Simulation summary

r²SCAN+U run on As6MnNi2O24Ti3 (R3) finished: volume = 13.3 Å³ per atom
r²SCAN+rVV10 run on ordered CuGaTe1.5Se0.5 (C2) finished: E_form = -0.37 eV atom⁻¹